First-principles data

Q: What does LDA give for Fe2CoGe [P4/mmm] (remark: doubtful: it includes the strain energy of another functional's geometry)?
A: The ΔE_mix vs. Pm-3m Fe3Ge and Pm-3m Co3Ge is -13.71 meV/atom.

Task: estimate the PBEsol result for tetragonal FeCo5Ge2 [I4/mmm, tetragonal] (remark: doubtful: the cell and its end members may not have kept one structure).
Answer: ΔE_mix vs. Pm-3m Fe3Ge and Pm-3m Co3Ge -3.411 meV/atom